Calculated properties

With rev-vdW-DF2, we obtain for a 5-layer stack of MoS2 in AbA BcB AbA BcB CaC stacking (sites lettered from the bottom, anions in capitals) (remark: not checked against measurements) an a (fixed at the monolayer value) of 3.163 Å, an interlayer binding energy per interface of 22.66 meV Å⁻², a potential step (top vacuum minus bottom vacuum) of -126.0 mV and a perpendicular 2D polarization P⊥ (positive from bottom to top) of -1.116 pC/m.
Calculations on the AbA–BcB–CaC–BcB stacking configuration of 4-layer WS2 (stacking listed bottom to top, anions in uppercase) with r2SCAN+rVV10 yield an a (fixed at the monolayer value) of 3.173 Å, a potential step (top vacuum minus bottom vacuum) of -54.7 mV and a perpendicular 2D polarization P⊥ (positive from bottom to top) of -0.484 pC/m.
With optB86b-vdW, we obtain for a 4-layer stack of BN in Ab Bc Ca Ab stacking (sites lettered from the bottom, anions in capitals) (remark: not checked against measurements) an a (fixed at the monolayer value) of 2.510 Å, an interlayer binding energy per interface of 25.32 meV Å⁻², a potential step (top vacuum minus bottom vacuum) of 430.7 mV and a perpendicular 2D polarization P⊥ (positive from bottom to top) of 3.813 pC/m.